Relaxed structures from a DFT study of AlCl3 adsorbed on Al-terminated θ-CuAl2(001) precovered with 1.1 iPr-amd per nm²

They can include metastable forms and reference structures, such as a clean host or a free molecule. Learned potentials proposed many of the starting structures, and made any amorphous part.

A slab (Al81C16Cl3Cu30H34N4), relaxed in rev-vdW-DF2 with the first 60 atoms held:
168
Lattice="13.5152 0 0 0 13.5152 0 0 0 25" pbc="T T F"
Al 2.275 0.068 6
Al 5.474 0.428 6
Al 13.447 2.275 6
Al 3.131 2.635 6
Al 7.681 2.771 6
Al 10.88 3.131 6
Al 5.338 4.978 6
Al 8.537 5.338 6
Al 13.087 5.474 6
Al 2.771 5.834 6
Al 10.744 7.681 6
Al 0.428 8.041 6
Al 4.978 8.177 6
Al 8.177 8.537 6
Al 2.635 10.384 6
Al 5.834 10.744 6
Al 10.384 10.88 6
Al 0.068 11.24 6
Al 8.041 13.087 6
Al 11.24 13.447 6
Cu 0 0 7.218
Cu 9.461 1.352 7.218
Cu 5.406 2.703 7.218
Cu 1.352 4.055 7.218
Cu 10.812 5.406 7.218
Cu 6.758 6.758 7.218
Cu 2.703 8.109 7.218
Cu 12.164 9.461 7.218
Cu 8.109 10.812 7.218
Cu 4.055 12.164 7.218
Al 3.987 0.924 8.435
Al 7.186 1.284 8.435
Al 11.736 1.419 8.435
Al 1.419 1.779 8.435
Al 9.393 3.627 8.435
Al 12.591 3.987 8.435
Al 3.627 4.122 8.435
Al 6.826 4.482 8.435
Al 1.284 6.33 8.435
Al 4.482 6.69 8.435
Al 9.033 6.826 8.435
Al 12.232 7.186 8.435
Al 6.69 9.033 8.435
Al 9.889 9.393 8.435
Al 0.924 9.529 8.435
Al 4.122 9.889 8.435
Al 12.096 11.736 8.435
Al 1.779 12.096 8.435
Al 6.33 12.232 8.435
Al 9.529 12.591 8.435
Cu 0 0 9.653
Cu 9.461 1.352 9.653
Cu 5.406 2.703 9.653
Cu 1.352 4.055 9.653
Cu 10.812 5.406 9.653
Cu 6.758 6.758 9.653
Cu 2.703 8.109 9.653
Cu 12.164 9.461 9.653
Cu 8.109 10.812 9.653
Cu 4.055 12.164 9.653
Al 10.677 7.693 10.724
Al 5.533 0.39 10.826
Al 13.421 2.291 10.759
Al 3.109 2.579 10.775
Al 7.7 2.793 10.801
Al 10.886 3.132 10.789
Al 5.333 4.984 10.848
Al 2.749 5.839 10.825
Al 5.005 8.23 10.771
Al 2.618 10.377 10.787
Al 5.843 10.768 10.84
Al 10.357 10.873 10.783
Al 0.06 11.229 10.824
Al 11.224 13.438 10.788
Al 2.248 0.015 10.883
Al 8.541 5.339 10.869
Al 13.096 5.496 10.893
Al 0.422 8.028 10.895
Al 8.153 8.519 10.884
Al 8.085 13.048 10.881
Cu 5.417 2.713 12.142
Cu 1.357 4.077 12.073
Cu 10.836 5.346 12.118
Cu 6.775 6.741 12.143
Cu 2.699 8.081 12.077
Cu 12.195 9.502 12.141
Cu 9.517 1.289 12.183
Cu 8.082 10.764 12.187
Cu 4.069 12.163 12.166
Cu 13.471 13.47 12.169
Al 3.86 0.98 13.031
Al 7.166 1.185 12.998
Al 11.867 1.756 13
Al 3.613 4.147 13.046
Al 4.465 6.668 13.027
Al 12.081 7.233 13.018
Al 9.872 9.201 13.003
Al 4.217 9.827 13.004
Al 1.661 11.729 13.049
Al 11.69 11.859 12.966
Al 1.362 1.799 13.075
Al 9.29 3.606 13.068
Al 6.784 4.49 13.282
Al 9.063 6.592 13.332
Al 6.705 8.943 13.317
Al 12.763 4.27 13.394
Al 0.887 9.165 13.41
Al 6.31 12.095 13.357
Al 1.588 6.197 13.571
Al 9.141 12.585 13.584
N 0.038 5.432 14.799
C 13.096 6.876 14.783
N 0.845 7.712 14.79
H 4.403 12.553 14.977
H 11.357 0.023 15.219
N 6.38 12.169 15.296
H 3.423 8.506 15.449
H 1.377 3.054 15.543
N 8.71 12.441 15.509
H 11.097 10.938 15.558
Cl 6.281 4.968 15.693
Al 8.054 6.448 15.665
H 11.76 8.299 15.724
Cl 6.995 8.521 15.748
H 11.171 6.629 15.751
H 2.382 4.471 15.935
C 12.073 7.25 15.852
C 5.025 12.407 15.881
H 12.353 3.141 15.968
H 3.226 6.816 15.963
H 1.413 10.195 15.969
C 7.492 12.226 16.048
H 5.378 1.032 16.091
H 10.222 1.103 16.078
H 4.614 10.28 16.071
C 10.792 0.164 16.154
C 1.469 3.922 16.218
C 0.228 4.809 16.161
C 2.929 7.854 16.187
C 1.414 8.024 16.154
C 10.613 11.165 16.523
C 9.865 12.5 16.456
C 12.506 4.025 16.611
H 11.592 4.634 16.58
C 0.996 9.417 16.63
H 13.419 9.532 16.635
C 4.371 11.217 16.59
H 3.279 11.351 16.565
C 4.913 0.208 16.657
H 3.848 0.455 16.796
H 9.93 10.334 16.759
H 0.382 5.622 16.885
H 12.428 7.134 16.891
H 0.995 7.3 16.867
H 11.526 0.268 16.969
H 1.608 3.534 17.239
H 3.326 8.109 17.182
H 11.396 11.205 17.296
C 7.376 12.017 17.544
H 9.472 12.705 17.458
H 12.638 3.668 17.645
Cl 8.93 6.255 17.63
H 4.655 11.104 17.647
H 5.376 0.168 17.652
H 1.367 9.602 17.651
H 6.374 11.695 17.816
H 8.069 11.228 17.866
H 7.61 12.93 18.11

A slab (Al81C16Cl3Cu30H34N4), relaxed in rev-vdW-DF2 with the first 60 atoms held:
168
Lattice="13.5152 0 0 0 13.5152 0 0 0 25" pbc="T T F"
Al 2.275 0.068 6
Al 5.474 0.428 6
Al 13.447 2.275 6
Al 3.131 2.635 6
Al 7.681 2.771 6
Al 10.88 3.131 6
Al 5.338 4.978 6
Al 8.537 5.338 6
Al 13.087 5.474 6
Al 2.771 5.834 6
Al 10.744 7.681 6
Al 0.428 8.041 6
Al 4.978 8.177 6
Al 8.177 8.537 6
Al 2.635 10.384 6
Al 5.834 10.744 6
Al 10.384 10.88 6
Al 0.068 11.24 6
Al 8.041 13.087 6
Al 11.24 13.447 6
Cu 0 0 7.218
Cu 9.461 1.352 7.218
Cu 5.406 2.703 7.218
Cu 1.352 4.055 7.218
Cu 10.812 5.406 7.218
Cu 6.758 6.758 7.218
Cu 2.703 8.109 7.218
Cu 12.164 9.461 7.218
Cu 8.109 10.812 7.218
Cu 4.055 12.164 7.218
Al 3.987 0.924 8.435
Al 7.186 1.284 8.435
Al 11.736 1.419 8.435
Al 1.419 1.779 8.435
Al 9.393 3.627 8.435
Al 12.591 3.987 8.435
Al 3.627 4.122 8.435
Al 6.826 4.482 8.435
Al 1.284 6.33 8.435
Al 4.482 6.69 8.435
Al 9.033 6.826 8.435
Al 12.232 7.186 8.435
Al 6.69 9.033 8.435
Al 9.889 9.393 8.435
Al 0.924 9.529 8.435
Al 4.122 9.889 8.435
Al 12.096 11.736 8.435
Al 1.779 12.096 8.435
Al 6.33 12.232 8.435
Al 9.529 12.591 8.435
Cu 0 0 9.653
Cu 9.461 1.352 9.653
Cu 5.406 2.703 9.653
Cu 1.352 4.055 9.653
Cu 10.812 5.406 9.653
Cu 6.758 6.758 9.653
Cu 2.703 8.109 9.653
Cu 12.164 9.461 9.653
Cu 8.109 10.812 9.653
Cu 4.055 12.164 9.653
Al 5.528 0.406 10.841
Al 13.419 2.298 10.777
Al 3.115 2.608 10.784
Al 7.705 2.793 10.79
Al 10.899 3.142 10.793
Al 5.294 4.995 10.796
Al 8.533 5.333 10.804
Al 13.062 5.484 10.839
Al 2.748 5.837 10.82
Al 10.727 7.682 10.825
Al 0.405 8.017 10.764
Al 4.968 8.232 10.793
Al 8.161 8.551 10.827
Al 5.817 10.761 10.791
Al 10.399 10.946 10.777
Al 0.086 11.247 10.8
Al 2.26 0.048 10.861
Al 2.627 10.409 10.853
Al 8.052 13.094 10.903
Al 11.262 13.475 10.897
Cu 5.424 2.724 12.109
Cu 1.27 4.11 12.149
Cu 10.811 5.446 12.123
Cu 6.708 6.808 12.131
Cu 2.725 8.165 12.124
Cu 12.131 9.418 12.117
Cu 8.086 10.844 12.11
Cu 4.019 12.183 12.114
Cu 0.029 0.006 12.186
Cu 9.495 1.331 12.183
Al 1.479 1.833 13.024
Al 11.867 1.784 13.043
Al 6.904 4.512 13.037
Al 1.119 6.479 12.972
Al 4.414 6.586 13.026
Al 6.41 9.166 13.013
Al 9.818 9.369 12.99
Al 0.9 9.64 12.981
Al 3.948 0.977 13.051
Al 9.407 3.654 13.092
Al 3.584 4.098 13.097
Al 8.99 6.878 13.066
Al 12.055 11.734 13.074
Al 6.257 12.205 13.133
Al 7.234 1.45 13.183
Al 9.556 12.536 13.252
Al 12.069 7.243 13.374
Al 3.878 10.069 13.419
Al 1.839 12.15 13.38
Al 12.596 4.403 13.493
H 4.077 8.21 15.021
H 10.954 8.922 15.087
H 1.046 0.303 15.204
H 0.194 3.145 15.307
N 11.838 7.098 15.31
N 3.341 10.094 15.291
N 2.124 12.084 15.315
N 12.696 4.924 15.379
Al 6.859 12.958 15.531
Cl 7.053 1.713 15.64
Cl 9.057 12.427 15.739
H 1.842 4.838 15.814
H 1.771 7.962 15.921
C 3.779 8.808 15.91
H 13.145 9.43 15.91
C 12.239 6.025 16.008
C 11.282 8.319 15.958
C 2.673 11.043 15.967
C 1.429 13.188 16.032
H 3.098 1.055 16.12
C 13.448 3.864 16.112
H 5.833 9.457 16.201
H 13.122 12.02 16.195
H 9.321 7.429 16.258
H 11.687 2.699 16.618
C 1.285 4.36 16.636
H 3.03 6.928 16.635
C 2.673 7.967 16.555
C 12.338 9.205 16.627
C 5.061 8.892 16.744
C 2.383 0.582 16.812
C 10.001 8.124 16.776
C 0.161 12.763 16.788
H 13.014 0.117 16.911
H 5.438 7.871 16.917
H 9.485 9.094 16.86
H 11.87 10.156 16.922
H 1.885 3.512 16.997
C 12.621 3.031 17.097
H 1.809 1.379 17.308
H 13.195 2.136 17.373
Cl 5.859 12.406 17.356
H 1.208 5.086 17.457
C 12.13 6.036 17.516
H 12.795 8.763 17.524
C 2.477 10.885 17.455
H 2.972 0.066 17.58
H 2.395 8.299 17.564
H 1.53 10.357 17.647
H 4.929 9.372 17.723
H 11.189 5.544 17.809
H 10.171 7.75 17.794
H 0.35 12.346 17.785
H 12.12 7.046 17.92
H 3.29 10.313 17.903
H 12.368 3.55 18.028
H 12.948 5.494 17.99
H 2.427 11.848 17.963

A slab (Al81C16Cl3Cu30H34N4), relaxed in rev-vdW-DF2 with the first 60 atoms held:
168
Lattice="13.5152 0 0 0 13.5152 0 0 0 25" pbc="T T F"
Al 2.275 0.068 6
Al 5.474 0.428 6
Al 13.447 2.275 6
Al 3.131 2.635 6
Al 7.681 2.771 6
Al 10.88 3.131 6
Al 5.338 4.978 6
Al 8.537 5.338 6
Al 13.087 5.474 6
Al 2.771 5.834 6
Al 10.744 7.681 6
Al 0.428 8.041 6
Al 4.978 8.177 6
Al 8.177 8.537 6
Al 2.635 10.384 6
Al 5.834 10.744 6
Al 10.384 10.88 6
Al 0.068 11.24 6
Al 8.041 13.087 6
Al 11.24 13.447 6
Cu 0 0 7.218
Cu 9.461 1.352 7.218
Cu 5.406 2.703 7.218
Cu 1.352 4.055 7.218
Cu 10.812 5.406 7.218
Cu 6.758 6.758 7.218
Cu 2.703 8.109 7.218
Cu 12.164 9.461 7.218
Cu 8.109 10.812 7.218
Cu 4.055 12.164 7.218
Al 3.987 0.924 8.435
Al 7.186 1.284 8.435
Al 11.736 1.419 8.435
Al 1.419 1.779 8.435
Al 9.393 3.627 8.435
Al 12.591 3.987 8.435
Al 3.627 4.122 8.435
Al 6.826 4.482 8.435
Al 1.284 6.33 8.435
Al 4.482 6.69 8.435
Al 9.033 6.826 8.435
Al 12.232 7.186 8.435
Al 6.69 9.033 8.435
Al 9.889 9.393 8.435
Al 0.924 9.529 8.435
Al 4.122 9.889 8.435
Al 12.096 11.736 8.435
Al 1.779 12.096 8.435
Al 6.33 12.232 8.435
Al 9.529 12.591 8.435
Cu 0 0 9.653
Cu 9.461 1.352 9.653
Cu 5.406 2.703 9.653
Cu 1.352 4.055 9.653
Cu 10.812 5.406 9.653
Cu 6.758 6.758 9.653
Cu 2.703 8.109 9.653
Cu 12.164 9.461 9.653
Cu 8.109 10.812 9.653
Cu 4.055 12.164 9.653
Al 5.533 0.403 10.838
Al 13.42 2.298 10.768
Al 3.114 2.608 10.78
Al 7.704 2.79 10.791
Al 10.897 3.144 10.786
Al 5.289 4.993 10.795
Al 8.528 5.332 10.803
Al 13.058 5.483 10.832
Al 2.74 5.836 10.826
Al 10.72 7.686 10.815
Al 0.403 8.016 10.769
Al 4.965 8.235 10.798
Al 8.157 8.553 10.826
Al 5.821 10.763 10.796
Al 10.402 10.946 10.776
Al 0.087 11.248 10.794
Al 2.261 0.043 10.866
Al 2.629 10.407 10.856
Al 8.054 13.093 10.907
Al 11.265 13.475 10.903
Cu 5.424 2.726 12.107
Cu 10.8 5.452 12.117
Cu 6.703 6.806 12.132
Cu 2.715 8.16 12.128
Cu 12.135 9.42 12.109
Cu 8.092 10.844 12.11
Cu 4.024 12.178 12.119
Cu 0.037 0.012 12.192
Cu 9.496 1.333 12.184
Cu 1.255 4.11 12.157
Al 3.952 0.979 13.032
Al 1.483 1.837 13.025
Al 11.878 1.816 13.023
Al 6.898 4.51 13.041
Al 1.103 6.476 12.979
Al 4.407 6.573 13.022
Al 6.418 9.162 13.017
Al 9.822 9.37 12.986
Al 0.901 9.658 12.981
Al 9.401 3.654 13.084
Al 3.571 4.083 13.11
Al 8.986 6.882 13.064
Al 12.083 11.729 13.081
Al 7.226 1.435 13.181
Al 6.258 12.182 13.154
Al 9.581 12.535 13.236
Al 12.037 7.259 13.37
Al 3.883 10.054 13.416
Al 1.849 12.15 13.406
Al 12.579 4.455 13.521
H 4.011 8.157 15.003
H 11.199 9.085 15.035
H 1.407 0.462 15.225
N 11.867 7.179 15.307
N 3.34 10.062 15.29
N 2.221 12.106 15.331
H 13.233 3.012 15.424
N 12.543 4.94 15.429
Al 6.916 12.902 15.546
Cl 7.015 1.665 15.658
Cl 9.143 12.473 15.706
H 1.721 7.931 15.854
C 11.416 8.461 15.925
C 3.733 8.756 15.898
H 3.69 0.768 15.981
C 12.223 6.102 16.029
H 13.385 9.373 16.021
C 2.738 11.045 15.978
H 10.943 2.846 16.118
H 9.363 7.763 16.108
C 1.75 13.32 16.052
C 12.923 3.728 16.214
H 5.797 9.359 16.214
H 13.259 12.545 16.372
C 2.592 7.952 16.528
H 1.455 4.379 16.555
C 2.89 0.581 16.715
H 2.931 6.912 16.666
C 10.075 8.387 16.67
C 5.015 8.787 16.735
C 12.496 9.261 16.661
H 9.651 9.402 16.737
C 11.712 3.06 16.877
H 5.374 7.754 16.868
H 12.103 10.27 16.868
C 0.498 13.134 16.918
H 0.06 0.606 17.124
H 2.528 1.559 17.062
C 0.65 3.862 17.101
H 12.009 2.103 17.33
H 1.008 2.854 17.351
Cl 6.054 12.254 17.41
C 12.348 6.237 17.529
H 2.272 8.332 17.508
C 2.571 10.914 17.473
H 3.35 0.068 17.569
H 12.806 8.819 17.617
H 11.245 3.669 17.662
H 10.144 7.996 17.694
H 4.891 9.23 17.733
H 1.566 10.523 17.696
H 13.383 6.524 17.775
H 11.688 7.009 17.92
H 3.311 10.239 17.903
H 0.688 12.651 17.884
H 2.671 11.878 17.974
H 0.479 4.383 18.05
H 12.125 5.306 18.05

A slab (Al81C16Cl3Cu30H34N4), relaxed in rev-vdW-DF2 with the first 60 atoms held:
168
Lattice="13.5152 0 0 0 13.5152 0 0 0 25" pbc="T T F"
Al 2.275 0.068 6
Al 5.474 0.428 6
Al 13.447 2.275 6
Al 3.131 2.635 6
Al 7.681 2.771 6
Al 10.88 3.131 6
Al 5.338 4.978 6
Al 8.537 5.338 6
Al 13.087 5.474 6
Al 2.771 5.834 6
Al 10.744 7.681 6
Al 0.428 8.041 6
Al 4.978 8.177 6
Al 8.177 8.537 6
Al 2.635 10.384 6
Al 5.834 10.744 6
Al 10.384 10.88 6
Al 0.068 11.24 6
Al 8.041 13.087 6
Al 11.24 13.447 6
Cu 0 0 7.218
Cu 9.461 1.352 7.218
Cu 5.406 2.703 7.218
Cu 1.352 4.055 7.218
Cu 10.812 5.406 7.218
Cu 6.758 6.758 7.218
Cu 2.703 8.109 7.218
Cu 12.164 9.461 7.218
Cu 8.109 10.812 7.218
Cu 4.055 12.164 7.218
Al 3.987 0.924 8.435
Al 7.186 1.284 8.435
Al 11.736 1.419 8.435
Al 1.419 1.779 8.435
Al 9.393 3.627 8.435
Al 12.591 3.987 8.435
Al 3.627 4.122 8.435
Al 6.826 4.482 8.435
Al 1.284 6.33 8.435
Al 4.482 6.69 8.435
Al 9.033 6.826 8.435
Al 12.232 7.186 8.435
Al 6.69 9.033 8.435
Al 9.889 9.393 8.435
Al 0.924 9.529 8.435
Al 4.122 9.889 8.435
Al 12.096 11.736 8.435
Al 1.779 12.096 8.435
Al 6.33 12.232 8.435
Al 9.529 12.591 8.435
Cu 0 0 9.653
Cu 9.461 1.352 9.653
Cu 5.406 2.703 9.653
Cu 1.352 4.055 9.653
Cu 10.812 5.406 9.653
Cu 6.758 6.758 9.653
Cu 2.703 8.109 9.653
Cu 12.164 9.461 9.653
Cu 8.109 10.812 9.653
Cu 4.055 12.164 9.653
Al 10.671 7.698 10.724
Al 2.287 0.054 10.822
Al 13.471 2.281 10.843
Al 3.142 2.602 10.759
Al 7.689 2.79 10.822
Al 10.912 3.13 10.79
Al 5.318 4.985 10.849
Al 2.732 5.837 10.838
Al 4.994 8.219 10.786
Al 2.623 10.378 10.786
Al 5.826 10.743 10.789
Al 10.398 10.907 10.818
Al 0.087 11.232 10.784
Al 8.002 13.115 10.798
Al 5.459 0.448 10.875
Al 8.525 5.348 10.852
Al 13.105 5.481 10.899
Al 0.428 8.017 10.887
Al 8.148 8.517 10.881
Al 11.267 13.488 10.887
Cu 1.358 4.043 12.104
Cu 10.826 5.378 12.111
Cu 6.742 6.774 12.137
Cu 2.699 8.1 12.077
Cu 12.2 9.486 12.116
Cu 8.116 10.763 12.143
Cu 0.054 0.029 12.183
Cu 9.465 1.368 12.162
Cu 5.455 2.718 12.169
Cu 4.028 12.213 12.151
Al 1.796 1.677 13.017
Al 9.259 3.681 13.023
Al 4.432 6.649 13.025
Al 12.102 7.234 12.995
Al 9.875 9.216 13.003
Al 4.197 9.885 13.013
Al 1.682 11.755 13.021
Al 6.393 12.303 12.977
Al 11.875 1.768 13.059
Al 3.608 4.117 13.069
Al 12.092 11.761 13.108
Al 9.587 12.561 13.058
Al 6.746 4.559 13.295
Al 9.03 6.619 13.32
Al 6.671 9.01 13.29
Al 7.246 1.394 13.353
Al 12.741 4.299 13.408
Al 0.88 9.202 13.388
Al 4.382 0.895 13.493
Al 1.586 6.219 13.58
N 0.026 5.487 14.804
C 13.09 6.931 14.775
N 0.839 7.769 14.778
H 9.178 1.475 15.036
H 3.183 13.08 15.136
N 4.922 0.616 15.348
N 7.162 1.297 15.295
H 1.327 3.139 15.522
H 3.378 8.779 15.475
Cl 6.207 5.085 15.68
Al 8 6.561 15.657
H 11.162 6.682 15.736
H 11.735 8.356 15.688
Cl 6.93 8.61 15.721
C 12.058 7.312 15.832
C 8.518 1.408 15.921
H 3.297 7.049 15.886
H 4.962 11.487 15.914
C 6.081 0.891 15.98
H 12.32 3.227 16.01
H 8.617 3.572 16.041
H 2.357 4.523 15.965
H 1.321 10.289 15.969
C 3.826 13.348 16
C 1.401 8.118 16.138
C 1.433 3.981 16.226
C 0.208 4.885 16.174
C 2.925 8.049 16.166
H 8.648 12.751 16.164
H 2.701 1.622 16.483
H 10.105 0.136 16.633
C 12.479 4.121 16.638
H 11.57 4.737 16.593
C 0.921 9.491 16.618
H 13.341 9.573 16.612
C 4.256 12.001 16.587
C 9.005 0.152 16.661
C 8.773 2.702 16.693
H 3.369 11.359 16.69
C 2.906 0.639 16.922
H 0.376 5.705 16.887
H 12.411 7.215 16.874
H 1.032 7.371 16.856
H 1.946 0.107 17.028
H 9.821 2.72 17.031
H 1.553 3.566 17.238
H 3.297 8.275 17.177
C 6.171 0.715 17.477
H 8.134 2.838 17.577
Cl 8.869 6.356 17.622
H 1.272 9.68 17.645
H 4.716 12.082 17.581
H 8.704 0.118 17.716
H 12.606 3.783 17.679
H 6.529 13.224 17.736
H 3.309 0.786 17.934
H 5.197 0.862 17.945
H 6.865 1.439 17.908

A slab (Al81C16Cl3Cu30H34N4), relaxed in rev-vdW-DF2 with the first 60 atoms held:
168
Lattice="13.5152 0 0 0 13.5152 0 0 0 25" pbc="T T F"
Al 2.275 0.068 6
Al 5.474 0.428 6
Al 13.447 2.275 6
Al 3.131 2.635 6
Al 7.681 2.771 6
Al 10.88 3.131 6
Al 5.338 4.978 6
Al 8.537 5.338 6
Al 13.087 5.474 6
Al 2.771 5.834 6
Al 10.744 7.681 6
Al 0.428 8.041 6
Al 4.978 8.177 6
Al 8.177 8.537 6
Al 2.635 10.384 6
Al 5.834 10.744 6
Al 10.384 10.88 6
Al 0.068 11.24 6
Al 8.041 13.087 6
Al 11.24 13.447 6
Cu 0 0 7.218
Cu 9.461 1.352 7.218
Cu 5.406 2.703 7.218
Cu 1.352 4.055 7.218
Cu 10.812 5.406 7.218
Cu 6.758 6.758 7.218
Cu 2.703 8.109 7.218
Cu 12.164 9.461 7.218
Cu 8.109 10.812 7.218
Cu 4.055 12.164 7.218
Al 3.987 0.924 8.435
Al 7.186 1.284 8.435
Al 11.736 1.419 8.435
Al 1.419 1.779 8.435
Al 9.393 3.627 8.435
Al 12.591 3.987 8.435
Al 3.627 4.122 8.435
Al 6.826 4.482 8.435
Al 1.284 6.33 8.435
Al 4.482 6.69 8.435
Al 9.033 6.826 8.435
Al 12.232 7.186 8.435
Al 6.69 9.033 8.435
Al 9.889 9.393 8.435
Al 0.924 9.529 8.435
Al 4.122 9.889 8.435
Al 12.096 11.736 8.435
Al 1.779 12.096 8.435
Al 6.33 12.232 8.435
Al 9.529 12.591 8.435
Cu 0 0 9.653
Cu 9.461 1.352 9.653
Cu 5.406 2.703 9.653
Cu 1.352 4.055 9.653
Cu 10.812 5.406 9.653
Cu 6.758 6.758 9.653
Cu 2.703 8.109 9.653
Cu 12.164 9.461 9.653
Cu 8.109 10.812 9.653
Cu 4.055 12.164 9.653
Al 2.25 0.064 10.846
Al 5.512 0.423 10.78
Al 3.111 2.584 10.775
Al 7.684 2.758 10.836
Al 10.922 3.106 10.774
Al 5.308 4.984 10.806
Al 8.533 5.31 10.787
Al 13.111 5.513 10.803
Al 2.771 5.824 10.822
Al 10.731 7.708 10.806
Al 4.981 8.208 10.812
Al 8.19 8.548 10.811
Al 2.593 10.412 10.762
Al 5.835 10.748 10.811
Al 10.381 10.92 10.779
Al 0.058 11.271 10.824
Al 8.045 13.098 10.84
Al 11.22 13.441 10.774
Al 13.468 2.252 10.859
Al 0.431 8.078 10.865
Cu 13.504 0.001 12.139
Cu 9.427 1.356 12.107
Cu 5.464 2.69 12.14
Cu 10.825 5.44 12.102
Cu 6.747 6.785 12.123
Cu 2.682 8.134 12.139
Cu 3.997 12.168 12.125
Cu 1.34 3.989 12.164
Cu 12.178 9.527 12.155
Cu 8.137 10.872 12.153
Al 3.893 0.994 12.968
Al 12.511 3.887 13
Al 6.946 4.5 13.002
Al 1.029 9.868 13.009
Al 4.176 9.886 13.041
Al 11.768 11.874 13.01
Al 6.307 12.37 12.984
Al 11.672 1.384 13.103
Al 9.434 3.645 13.069
Al 3.634 4.115 13.066
Al 1.238 6.324 13.091
Al 4.443 6.625 13.07
Al 9.044 6.877 13.064
Al 12.283 7.211 13.08
Al 6.672 9.079 13.088
Al 9.882 9.364 13.061
Al 7.244 1.363 13.328
Al 1.333 1.754 13.374
Al 1.823 12.435 13.44
Al 9.228 12.809 13.462
H 6.117 2.936 15.015
H 0.295 3.382 15.129
H 2.671 10.956 15.21
N 7.4 1.38 15.286
N 1.166 1.548 15.318
H 9.786 11.238 15.257
N 1.942 12.857 15.347
N 8.785 13.015 15.371
C 6.522 2.403 15.898
H 2.552 3.823 15.917
H 4.573 12.3 15.861
C 8.033 0.422 15.992
C 1.542 0.451 15.996
H 4.749 1.16 16
C 0.649 2.775 15.986
C 2.507 11.666 16.047
H 8.157 3.793 16.114
C 9.417 11.87 16.092
H 11.375 12.798 16.181
H 7.532 10.802 16.286
H 12.2 1.915 16.355
Cl 10.382 5.594 16.418
H 0.545 10.844 16.485
C 5.276 1.893 16.629
C 1.73 3.65 16.63
C 3.909 11.876 16.631
C 7.246 3.518 16.686
H 6.593 4.403 16.741
H 4.593 2.74 16.796
C 12.918 2.586 16.854
H 1.296 4.631 16.881
H 4.323 10.9 16.93
C 8.461 10.949 16.86
C 10.69 12.256 16.854
H 12.425 3.562 16.974
H 8.938 9.963 16.975
C 1.533 10.919 16.966
H 1.907 9.895 17.123
H 11.202 11.341 17.195
C 7.835 0.344 17.487
C 1.488 0.447 17.507
H 3.937 12.534 17.512
H 5.487 1.434 17.604
H 2.157 3.23 17.552
H 7.473 3.199 17.718
H 10.508 12.888 17.734
H 6.958 13.232 17.71
H 0.514 0.053 17.838
H 7.666 1.328 17.928
H 1.603 1.448 17.922
H 13.123 2.196 17.858
H 8.203 11.307 17.864
H 2.264 13.326 17.936
Al 9.277 4.797 18.009
H 1.407 11.381 17.953
H 8.698 13.42 17.988
Cl 10.019 3.102 19.006
Cl 7.925 6.044 19.009
